First-principles data

formula & symmetry & case & functional & result & lab value \\
\hline
VO$_2$(R) & - & spin-polarized, FM & DFT (PBE) & magnetic moment per atom 0.3 μB/atom & - \\
hexagonal La$_2$O$_3$ & P$\bar{3}$m1 & - & GW (G0W0@PBE) & computed minimum direct band gap 5.503 eV & La2O3 (C-form, Ia-3): optical gap = 5.6 eV (film, onset of strong absorption, UV absorption edge) \\